Compound  Theory  Remark  ΔE$_{seg}$ (reference: most stable solute site in bulk Cu, negative = segregation favored) [eV]
Al diffusion along the Cu Σ5(001) twist GB (fcc)  GGA-PBEsol  the same calculation in r2SCAN missed its lab check; may depend on the cell's width  -0.13